Within r2SCAN+rVV10, a surface Ru atom (bonded to 9 Ru, and to In of the adsorbate; level with the adsorbate-free surface's top heavy atom; one of 3 alike) beside the adsorbed product of the step InMe3 → InMe2* + Me* on clean Ru(0001) surface (adsorbate coverage of 0.99 per nm²) (remark: the product may have lower forms) is found to have a lower end of the Ru–Ru bond-length range of 2.58 Å, a maximum Ru–Ru bond length of 2.73 Å and an interatomic distance of the Ru-In bond (substrate to adsorbate) of 2.78 Å.